First-principles data

Crystal & Symmetry & System & Method & net spin magnetic moment per cell [μ_B] & Largest atomic spin magnetic moment [μ_B] \\
\hline
Li4TiO4 & Cmcm, #63 & titanium-site vanadium, 1 in every 4 substituted & AM05 & 1 & 0.859 \\
rutile SnO2 & - & oxygen-site nitrogen, 1 in every 16 substituted & DFT (LDA) & 1 & 0.940 \\